{"formula": "PSbTi2", "sg": "No. 194", "xc": "PBEsol", "formation energy [eV per atom]": -0.99}
{"formula": "Mo5Si2V", "sg": "No. 115", "xc": "r²SCAN", "formation energy [eV per atom]": -0.39}
{"formula": "N3O3Y5", "sg": "No. 25", "xc": "SevenNet-l3i5 (machine-learned potential)", "formation energy [eV per atom]": -2.21}
{"formula": "GePt3Sc", "sg": "No. 99", "xc": "PET-OMat-S (machine-learned potential)", "formation energy [eV per atom]": -0.82}
{"formula": "In2PSb", "sg": "No. 115", "xc": "LDA", "formation energy [eV per atom]": 0.11}
{"formula": "AuS2Cl", "sg": "C2221", "xc": "RPA@r2SCAN", "formation energy [eV per atom]": -0.13}
{"formula": "AuBr2ClCs2Rb2", "sg": "No. 10", "xc": "PET-OMat-S (machine-learned potential)", "formation energy [eV per atom]": -1.54}
{"formula": "O2P2S3", "sg": "No. 15", "xc": "rev-vdW-DF2", "formation energy [eV per atom]": -0.33}